[r²SCAN] Li3Sr2TaN4 [Pnnm]: elastic constant C44 = 44.8 GPa, elastic constant C55 = 65.4 GPa, elastic constant C66 = 55.3 GPa
[r²SCAN] ScCuSi2 [Cmcm, no. 63]: Sc-site V_zz = -0.50 ×10²¹ V/m², electric field gradient asymmetry η at the scandium nucleus = 0.56, Sc NQCC (absolute value) = 2.65 MHz, highest zero-field quadrupole resonance frequency of the Sc nuclei = 0.550 MHz, Cu-site V_zz = -0.59 ×10²¹ V/m², electric field gradient asymmetry η at the copper nucleus = 0.70
[r²SCAN] LaGeSbO6 [P312], 121Sb Mössbauer spectrum: Sb IS vs. InSb = 8.06 mm/s, quadrupolar coupling constant at the Sb nucleus = -1.65 mm/s, Sb-site V_zz = 3.76 ×10²¹ V/m², electric field gradient asymmetry η at the antimony nucleus = 0.00
[r²SCAN] Zr2BS [R-3m, no. 166]: resistivity–mean free path product along the worst axis = 39.9 ×10⁻¹⁶ Ω m²